Simulation summary

ICl (space group P2$_{1}$/c) by r2SCAN+rVV10 shifted to the HSE06 gap → direct-transition absorption onset at α = 1 × 10⁴ cm⁻¹ 2.89 eV, computed absorption onset relative to the band gap 0.20 eV, direct-transition absorption onset at α = 10 × 10⁴ cm⁻¹ 3.08 eV, absorption coefficient at 589 nm from direct transitions 0.00 per μm, η$_{max}$ of an ideal 0.5 μm thick solar cell (direct transitions only) 5.7 %